Relaxed structures from a DFT study of the reaction H2S(g) → SH* + H* (dissociative adsorption; SH goes to the In atom and H to the As atom) at two bonded surface atoms (bare In and bare As) on clean InAs(110)

They can include metastable forms and reference structures, such as a clean host or a free molecule. Learned potentials proposed many of the starting structures, and made any amorphous part.

A slab (As30H14In30S), relaxed in r2SCAN+rVV10 with the first 24 atoms held:
75
Lattice="12.9031 0 0 0 12.1652 0 0 0 25" pbc="T T F"
H 0 1.01 6
H 4.301 1.01 6
H 8.602 1.01 6
H 0 7.093 6
H 4.301 7.093 6
H 8.602 7.093 6
H 2.151 3.679 6.18
H 6.452 3.679 6.18
H 10.753 3.679 6.18
H 2.151 9.761 6.18
H 6.452 9.761 6.18
H 10.753 9.761 6.18
In 0 0 7.429
In 4.301 0 7.429
In 8.602 0 7.429
As 2.151 4.562 7.429
As 6.452 4.562 7.429
As 10.753 4.562 7.429
In 0 6.083 7.429
In 4.301 6.083 7.429
In 8.602 6.083 7.429
As 2.151 10.645 7.429
As 6.452 10.645 7.429
As 10.753 10.645 7.429
In 2.155 2.947 9.533
In 6.449 2.947 9.533
In 10.753 2.95 9.538
In 2.149 9.036 9.539
In 6.453 9.035 9.54
In 10.753 9.037 9.539
As 0.002 1.426 9.609
As 4.302 1.421 9.605
As 8.602 1.426 9.606
As 0 7.513 9.603
As 4.301 7.515 9.602
As 8.604 7.512 9.603
As 2.151 4.443 11.718
As 6.452 4.443 11.714
As 10.755 4.435 11.728
In 0 5.974 11.716
In 4.301 5.979 11.716
In 8.606 5.971 11.714
As 2.149 10.507 11.735
As 6.457 10.511 11.734
As 10.755 10.512 11.735
In 0.003 12.047 11.721
In 4.302 12.035 11.712
In 8.604 12.047 11.719
As 4.302 1.414 13.832
As 0.006 1.429 13.868
As 8.598 1.428 13.866
In 2.168 2.95 13.922
In 6.437 2.95 13.918
In 10.753 2.948 13.945
As 0.017 7.519 13.863
As 4.303 7.533 13.863
As 8.587 7.518 13.86
In 10.753 9.031 13.963
In 2.161 9.077 13.994
In 6.444 9.08 13.991
In 8.629 5.542 15.545
In 12.882 5.541 15.546
In 4.304 5.553 15.54
In 0.008 11.618 15.57
In 8.6 11.617 15.57
In 4.304 11.789 15.744
As 2.15 4.259 16.241
As 6.457 4.258 16.239
As 10.755 4.229 16.281
As 10.755 10.332 16.276
As 2.163 10.359 16.299
As 6.445 10.358 16.297
H 3.336 2.221 17.389
H 5.28 2.225 17.386
S 4.311 1.399 17.876

A slab (As30H14In30S), relaxed in r2SCAN+rVV10 with the first 24 atoms held:
75
Lattice="12.9031 0 0 0 12.1652 0 0 0 25" pbc="T T F"
H 0 1.01 6
H 4.301 1.01 6
H 8.602 1.01 6
H 0 7.093 6
H 4.301 7.093 6
H 8.602 7.093 6
H 2.151 3.679 6.18
H 6.452 3.679 6.18
H 10.753 3.679 6.18
H 2.151 9.761 6.18
H 6.452 9.761 6.18
H 10.753 9.761 6.18
In 0 0 7.429
In 4.301 0 7.429
In 8.602 0 7.429
As 2.151 4.562 7.429
As 6.452 4.562 7.429
As 10.753 4.562 7.429
In 0 6.083 7.429
In 4.301 6.083 7.429
In 8.602 6.083 7.429
As 2.151 10.645 7.429
As 6.452 10.645 7.429
As 10.753 10.645 7.429
In 2.147 2.952 9.539
In 6.454 2.952 9.539
In 10.753 2.955 9.539
In 2.153 9.03 9.535
In 6.449 9.029 9.532
In 10.753 9.033 9.537
As 4.3 1.433 9.601
As 8.604 1.429 9.604
As 12.901 1.428 9.604
As 0 7.508 9.608
As 4.301 7.504 9.605
As 8.603 7.509 9.607
As 2.146 4.427 11.733
As 6.455 4.427 11.735
As 10.752 4.428 11.736
In 0 5.965 11.72
In 4.3 5.952 11.711
In 8.603 5.964 11.719
As 2.15 10.522 11.72
As 6.451 10.525 11.715
As 10.754 10.517 11.729
In 0 12.055 11.717
In 4.299 12.059 11.712
In 8.605 12.052 11.715
As 4.297 7.501 13.83
As 0.013 1.432 13.865
As 4.3 1.447 13.856
As 8.591 1.431 13.863
As 0.004 7.511 13.866
As 8.597 7.515 13.864
In 2.161 9.038 13.935
In 6.436 9.034 13.92
In 10.754 9.034 13.948
In 10.754 2.948 13.964
In 2.156 2.988 13.985
In 6.446 2.983 13.984
In 4.281 11.637 15.539
In 0.009 5.538 15.571
In 8.602 5.536 15.56
In 8.628 11.619 15.551
In 12.901 11.617 15.551
In 4.301 5.692 15.718
As 6.443 10.349 16.235
As 2.163 4.27 16.292
As 6.446 4.273 16.286
As 10.755 4.251 16.276
As 2.153 10.323 16.266
As 10.759 10.314 16.281
H 5.164 8.415 17.325
S 4.332 7.484 17.886
H 5.358 6.841 18.476

A slab (As30H14In30S), relaxed in r2SCAN+rVV10 with the first 24 atoms held:
75
Lattice="12.9031 0 0 0 12.1652 0 0 0 25" pbc="T T F"
H 0 1.01 6
H 4.301 1.01 6
H 8.602 1.01 6
H 0 7.093 6
H 4.301 7.093 6
H 8.602 7.093 6
H 2.151 3.679 6.18
H 6.452 3.679 6.18
H 10.753 3.679 6.18
H 2.151 9.761 6.18
H 6.452 9.761 6.18
H 10.753 9.761 6.18
In 0 0 7.429
In 4.301 0 7.429
In 8.602 0 7.429
As 2.151 4.562 7.429
As 6.452 4.562 7.429
As 10.753 4.562 7.429
In 0 6.083 7.429
In 4.301 6.083 7.429
In 8.602 6.083 7.429
As 2.151 10.645 7.429
As 6.452 10.645 7.429
As 10.753 10.645 7.429
In 2.152 2.951 9.539
In 6.451 2.953 9.538
In 10.751 2.952 9.539
In 2.148 9.032 9.536
In 6.452 9.033 9.538
In 10.754 9.032 9.536
As -0.001 1.43 9.604
As 4.302 1.429 9.603
As 8.6 1.429 9.603
As -0.001 7.507 9.602
As 4.3 7.509 9.606
As 8.603 7.509 9.607
As 2.151 4.425 11.735
As 6.45 4.428 11.733
As 10.751 4.425 11.736
In -0.001 5.954 11.704
In 4.299 5.962 11.715
In 8.602 5.962 11.717
As 2.15 10.525 11.721
As 6.452 10.519 11.727
As 10.752 10.522 11.723
In -0.001 12.059 11.721
In 4.302 12.054 11.715
In 8.603 12.055 11.716
As -0.001 7.51 13.819
As -0.001 1.431 13.878
As 4.291 1.43 13.865
As 8.613 1.435 13.863
As 4.298 7.514 13.857
As 8.603 7.514 13.858
In 2.14 9.038 13.934
In 6.451 9.039 13.947
In 10.76 9.039 13.94
In 6.451 2.949 13.959
In 2.144 2.974 13.981
In 10.762 2.979 13.986
In 4.303 11.612 15.55
In 8.593 11.619 15.547
In 4.303 5.538 15.553
In 8.603 5.541 15.558
In 12.897 11.609 15.561
In 0.005 5.681 15.678
As 2.145 4.277 16.281
As 6.453 4.251 16.274
As 10.764 4.284 16.286
As 2.15 10.317 16.267
As 6.45 10.322 16.275
As 10.741 10.322 16.27
S 0.045 7.507 17.881
H 1.167 6.959 18.382
H 12.165 6.691 18.613
